Computed values

## monoclinic Ta₁₂MoO₃₃ (space group C2)
r²SCAN results
maximum thickness-shear electromechanical coupling coefficient k²: 0.0 %
maximum clamped-film piezoelectric constant e_31,f: 0.06 C/m2
largest energy harvesting figure of merit e_31,f²/ε: 0.01 GPa

## tetragonal ScTaNbO₆ (space group P4₂nm)
r2SCAN and HSE06 results
maximum thickness-shear electromechanical coupling coefficient k²: 0.1 %
maximum clamped-film piezoelectric constant e_31,f: 0.36 C/m2
largest energy harvesting figure of merit e_31,f²/ε: 0.31 GPa

## Bi12MnO20 (space group C2)
r2SCAN+U and PBEsol+U results
maximum thickness-shear electromechanical coupling coefficient k²: 12.3 %
maximum clamped-film piezoelectric constant e_31,f: 1.58 C/m2
largest energy harvesting figure of merit e_31,f²/ε: 6.1 GPa

## orthorhombic CuGaTeS (space group I2₁2₁2₁)
r²SCAN results
maximum thickness-shear electromechanical coupling coefficient k²: 0.1 %
maximum clamped-film piezoelectric constant e_31,f: 0.09 C/m2
largest energy harvesting figure of merit e_31,f²/ε: 0.07 GPa

## Bi2Se2S (space group R3m)
r2SCAN+rVV10 and r2SCAN results
maximum thickness-shear electromechanical coupling coefficient k²: 0.7 %
maximum clamped-film piezoelectric constant e_31,f: 0.38 C/m2
largest energy harvesting figure of merit e_31,f²/ε: 0.2 GPa

## monoclinic MgBeS₂ (space group Cm)
r²SCAN results
maximum thickness-shear electromechanical coupling coefficient k²: 1.8 %
maximum clamped-film piezoelectric constant e_31,f: 0.31 C/m2
largest energy harvesting figure of merit e_31,f²/ε: 1.4 GPa

## rhombohedral Co₂PdRhO₆ (space group R3)
r2SCAN+U and HSE06 results
maximum thickness-shear electromechanical coupling coefficient k²: 1.1 %
maximum clamped-film piezoelectric constant e_31,f: 0.52 C/m2
largest energy harvesting figure of merit e_31,f²/ε: 2.4 GPa

## ZnGa2Se2S2 (space group C2)
r²SCAN results
maximum thickness-shear electromechanical coupling coefficient k²: 0.4 %
maximum clamped-film piezoelectric constant e_31,f: 0.11 C/m2
largest energy harvesting figure of merit e_31,f²/ε: 0.15 GPa

## orthorhombic BaCrF₅ (space group P2₁2₁2₁)
r2SCAN+U and HSE06 results
maximum thickness-shear electromechanical coupling coefficient k²: 0.4 %
maximum clamped-film piezoelectric constant e_31,f: 0.10 C/m2
largest energy harvesting figure of merit e_31,f²/ε: 0.1 GPa

## SrCaCu2F8 (space group I-4)
r2SCAN and HSE06 results
maximum thickness-shear electromechanical coupling coefficient k²: 0.9 %
maximum clamped-film piezoelectric constant e_31,f: 0.29 C/m2
largest energy harvesting figure of merit e_31,f²/ε: 0.95 GPa

## orthorhombic Ga₅P₃Te₂S (space group Pmm2)
r²SCAN results
maximum thickness-shear electromechanical coupling coefficient k²: 1.0 %
maximum clamped-film piezoelectric constant e_31,f: 0.15 C/m2
largest energy harvesting figure of merit e_31,f²/ε: 0.22 GPa

## tetragonal Sr₄SbAsO (space group I4mm)
r2SCAN+rVV10 and r2SCAN results
maximum thickness-shear electromechanical coupling coefficient k²: 2.6 %
maximum clamped-film piezoelectric constant e_31,f: 0.33 C/m2
largest energy harvesting figure of merit e_31,f²/ε: 0.82 GPa

## monoclinic AgCrTeO₆ (space group Cc)
r2SCAN and HSE06 results
maximum thickness-shear electromechanical coupling coefficient k²: 2.1 %
maximum clamped-film piezoelectric constant e_31,f: 0.54 C/m2
largest energy harvesting figure of merit e_31,f²/ε: 2.0 GPa

## WTe3O12 (space group P2)
r²SCAN results
maximum thickness-shear electromechanical coupling coefficient k²: 3.6 %
maximum clamped-film piezoelectric constant e_31,f: 0.42 C/m2
largest energy harvesting figure of merit e_31,f²/ε: 2.1 GPa

## trigonal BaSiTeO₆ (space group P312)
r²SCAN results
maximum thickness-shear electromechanical coupling coefficient k²: 1.2 %
maximum clamped-film piezoelectric constant e_31,f: 0.40 C/m2
largest energy harvesting figure of merit e_31,f²/ε: 1.7 GPa

## orthorhombic Ca₃ZnAl₄O₁₀ (space group Pca2₁)
r²SCAN results
maximum thickness-shear electromechanical coupling coefficient k²: 0.2 %
maximum clamped-film piezoelectric constant e_31,f: 0.14 C/m2
largest energy harvesting figure of merit e_31,f²/ε: 0.22 GPa

## monoclinic MgCdSe₂ (space group Cm)
r2SCAN+rVV10 and r2SCAN results
maximum thickness-shear electromechanical coupling coefficient k²: 4.7 %
maximum clamped-film piezoelectric constant e_31,f: 0.39 C/m2
largest energy harvesting figure of merit e_31,f²/ε: 2.0 GPa

## orthorhombic Ca₂ZnSb₂ (space group Cmc2₁)
r2SCAN+rVV10 and r2SCAN results
maximum thickness-shear electromechanical coupling coefficient k²: 27.2 %
maximum clamped-film piezoelectric constant e_31,f: 1.65 C/m2
largest energy harvesting figure of merit e_31,f²/ε: 11.6 GPa

## monoclinic SrCa₃Hf₄O₁₂ (space group Pm)
r²SCAN results
maximum thickness-shear electromechanical coupling coefficient k²: 0.2 %
maximum clamped-film piezoelectric constant e_31,f: 0.30 C/m2
largest energy harvesting figure of merit e_31,f²/ε: 0.36 GPa

## triclinic Al₁₇O₂₁N₃ (space group P1)
r²SCAN results
maximum thickness-shear electromechanical coupling coefficient k²: 0.3 %
maximum clamped-film piezoelectric constant e_31,f: 0.17 C/m2
largest energy harvesting figure of merit e_31,f²/ε: 0.34 GPa

## MgCd3O4 (space group P-43m)
r²SCAN results
maximum thickness-shear electromechanical coupling coefficient k²: 19.3 %
maximum clamped-film piezoelectric constant e_31,f: 1.04 C/m2
largest energy harvesting figure of merit e_31,f²/ε: 12.1 GPa

## orthorhombic CuHg₂AlTe₄ (space group Pmn2₁)
r2SCAN+rVV10 and r2SCAN results
maximum thickness-shear electromechanical coupling coefficient k²: 0.4 %
maximum clamped-film piezoelectric constant e_31,f: 0.18 C/m2
largest energy harvesting figure of merit e_31,f²/ε: 0.2 GPa

## TlErP2Se6 (space group P21)
r2SCAN+rVV10 and r2SCAN results
maximum thickness-shear electromechanical coupling coefficient k²: 0.5 %
maximum clamped-film piezoelectric constant e_31,f: 0.12 C/m2
largest energy harvesting figure of merit e_31,f²/ε: 0.13 GPa

## tetragonal Ag₂SO₄ (space group I-42m)
r²SCAN results
maximum thickness-shear electromechanical coupling coefficient k²: 4.5 %
maximum clamped-film piezoelectric constant e_31,f: 0.16 C/m2
largest energy harvesting figure of merit e_31,f²/ε: 0.32 GPa